* MoOI2 adsorbed on Mo(110) precovered with 10.7 O per nm², 1.12 nm² cell: rev-vdW-DF2 (remark: the layer rearranges into a higher form than its reference, and a lower one may exist; an adsorbed state may be short-lived; the layer has a lower arrangement that the search missed) net Bader charge on the adsorbate -0.64 e, work function change on adsorption -0.56 eV, highest harmonic wavenumber of the adsorbate 539 cm-1